1. PbSiCSn (R3m): r2SCAN+rVV10 length of lattice vector a 3.176 Å, unit-cell parameter c 27.32 Å, volumetric mass density 7.639 g cm⁻³, average nearest-neighbor distance 2.229 Å, shortest center-to-vertex distance in the C coordination polyhedron 1.904 Å, longest C bond length in the first coordination shell 1.904 Å